Calculated properties

orthorhombic ScNbCo2Sb2 [No. 31] | evGW0@PBEsol | computed smallest direct gap: 1.160 eV
Cs2TeCl4Br2 [I4/mmm] | hybrid DFT (HSE06) | computed smallest direct gap: 3.372 eV
monoclinic Sn2GeSi [No. 11], (001)-oriented surface, 7.0 Å film, hydrogen-capped | r2SCAN+rVV10 | computed smallest direct gap: 0.944 eV
orthorhombic sodium peroxide [No. 71], (100)-oriented surface, 12.5 Å film | HSEsol | computed smallest direct gap: 3.110 eV
rhombohedral NaYSSe [No. 160], (11-20)-oriented surface, 4.0 Å film | vdW-DF3-opt2 | computed smallest direct gap: 2.745 eV
monoclinic Cd5S2Se2Te [No. 8], (010)-oriented surface, 6.4 Å film | hybrid DFT (HSE06) | computed smallest direct gap: 2.434 eV
monoclinic In3Ga5Se4S4 [No. 6], isolated sheet, 1 layer | DFT (r2SCAN) | computed smallest direct gap: 2.274 eV
rhombohedral Y2NiZnO6 [No. 148], (11-20)-oriented surface, 10.9 Å film | DFT-PBEsol | computed smallest direct gap: 0.489 eV
In5AsSb4 [Imm2], (100) surface, 9.1 Å film | HISS | computed smallest direct gap: 1.527 eV
rhombohedral Ba4SSe3 [No. 166], (11-20)-oriented surface, 11.5 Å film | DFT (LDA) | computed smallest direct gap: 1.606 eV
orthorhombic Ba4AsBr5 [No. 71], (100)-oriented surface, 9.7 Å film | HSE03 | computed smallest direct gap: 1.530 eV
monoclinic Cd2Zn3S5 [No. 5], (100)-oriented surface, 17.6 Å film | HISS | computed smallest direct gap: 2.595 eV
monoclinic MgCd2Cl6 [No. 12], isolated sheet, 1 layer | HSEsol | computed smallest direct gap: 5.516 eV
PbCO2Cl [C2/m], (110) surface, 8.3 Å film | DFT-PBEsol | computed smallest direct gap: 3.204 eV
trigonal CaZn2Bi2 [No. 164], (11-20)-oriented surface, 9.1 Å film | r2SCAN+SOC | computed smallest direct gap: 0.460 eV
monoclinic Rb2HOBr [No. 11], (010)-oriented surface, 6.6 Å film | r2SCAN+rVV10 | computed smallest direct gap: 3.590 eV
orthorhombic In4PAs3 [No. 31], (100)-oriented surface, 8.5 Å film | hybrid DFT (HSE06) | computed smallest direct gap: 1.586 eV
orthorhombic BaMgSi [No. 62], (010)-oriented surface, 7.1 Å film | HISS+SOC | computed smallest direct gap: 0.197 eV
monoclinic Cs2SrSn2S4 [No. 12], (100)-oriented surface, 7.9 Å film | hybrid DFT (HSE06) | computed smallest direct gap: 2.421 eV
cubic cesium hexafluoroplatinate(IV) [No. 225], (110)-oriented surface, 12.7 Å film | PBE0@PBE | computed smallest direct gap: 5.384 eV
monoclinic Sb6S4Te5 [No. 8], isolated sheet, 1 layer | DFT (LDA) | computed smallest direct gap: 0.824 eV
RaTe [Fm-3m] | N12-SX | computed smallest direct gap: 2.874 eV
BaSn2O3 [C2/c], (110) surface, 5.0 Å film | DFT-PBEsol | computed smallest direct gap: 1.855 eV
monoclinic HfSSe [No. 8] | HSE06+D3 | computed smallest direct gap: 1.564 eV